First-principles data

CCC on Ru(10-11) by rev-vdW-DF2 (remark: this method missed its lab check) => E_f (vs. CH4(g), H2(g)) 3.75 eV
self-trapped holes (a peroxide at charge +2) in amorphous InGaZnO4 of low density (4.75 g/cm³), on atoms within a few Å of an O site at the top of the valence band, originally bonded to Ga at 1.85 Å, Zn at 1.99 Å, In at 2.07 Å, Fermi level at the conduction band minimum, against the perfect film by HSE06 hybrid DFT (remark: a learned potential made the glass; not checked against measurements, and a related check on crystals missed; one site in one model) => E^f (q = +2) 3.77 eV